Computed values

zinc-blende gallium antimonide, uniaxial ε_[001] = +1.6%, ε⊥ = 0 / PET-OMat-S (machine-learned potential) / energy relative to the unstrained cell: 1.781 meV/atom / uniaxial stress, positive in tension: 1.141 GPa